ZnGaSnSb$_{3}$ (I$\bar{4}$2d, #122) by HSE06 with spin-orbit coupling => E$_{g}$,dir − E$_{g}$ (HSE06+SOC) 0.00 eV, spin–orbit lowering of the HSE06 gap E$_{g}$ 0.25 eV
RbSnH (P2$_{1}$/m, #11) by HSE06 with spin-orbit coupling => E$_{g}$,dir − E$_{g}$ (HSE06+SOC) 0.01 eV, spin–orbit lowering of the HSE06 gap E$_{g}$ 0.05 eV
ordered Mg$_{0.25}$Cd$_{0.75}$S (Pmn2$_{1}$, #31) by HSE06 with spin-orbit coupling => E$_{g}$,dir − E$_{g}$ (HSE06+SOC) 0.00 eV, spin–orbit lowering of the HSE06 gap E$_{g}$ 0.02 eV
GeTe (Pnma) by HSE06 with spin-orbit coupling => E$_{g}$,dir − E$_{g}$ (HSE06+SOC) 0.18 eV, spin–orbit lowering of the HSE06 gap E$_{g}$ 0.07 eV